DFT results

crystal  symmetry  case  functional  volume [Å³ per atom]
Li2RaGeSe4  I-42m  -0.8% biaxial strain in the (001) plane  r2SCAN  26.7
ordered K1.5Na0.5Se2O5  Pm, No. 6  -  PBEsol  18.2
BaMgAg2In2  P-3m1  -  HSE06  27.0
ZrTiSi  I4/mmm  +1.2% biaxial strain in the (001) plane  LDA  16.9